First-principles data

Ta2W3S5Se5 (space group Cm) | HSE06+D3(BJ) | density of states N(E) averaged over approximately E_F ± 0.4 eV: 0.159 states/eV per atom
CoPt₆In (space group Pmmm, #47), Ru-for-Co substitution (Ru_Co), substitution level 1/4 | r2SCAN | density of states N(E) averaged over approximately E_F ± 0.4 eV: 0.754 states/eV per atom | spin polarisation in the vicinity of the Fermi level: -10.83 % | largest atomic spin magnetic moment: 2.408 μB
Ba2SrMgO (space group P4/mmm), neutral Mg vacancy, 30-atom cell | HSE06 | density of states N(E) averaged over approximately E_F ± 0.4 eV: 0.643 states/eV per atom
MgZr₃C₂ (space group P6₃/mmc, #194) | LDA | density of states N(E) averaged over approximately E_F ± 0.4 eV: 0.584 states/eV per atom
SrCa₂Ga₂ (space group P4/mbm, #127), neutral Ga vacancy (V_Ga), supercell of 30 atoms | HSE06 | density of states N(E) averaged over approximately E_F ± 0.4 eV: 0.575 states/eV per atom
CaPdAgZn (space group R3m, #160) | PBEsol | density of states N(E) averaged over approximately E_F ± 0.4 eV: 0.398 states/eV per atom
Ni3Cu3Al2 (space group P3m1), Sn substituting for Al (next to 6 Al and 6 Cu), 12.5% Sn | r2SCAN | density of states N(E) averaged over approximately E_F ± 0.4 eV: 0.614 states/eV per atom | spin polarisation in the vicinity of the Fermi level: -44.97 % | M_tot per cell: 6.761 μB | largest atomic spin magnetic moment: 0.790 μB
La₂RuIr₃ (space group P6₃/mmc, #194) | WC | density of states N(E) averaged over approximately E_F ± 0.4 eV: 0.820 states/eV per atom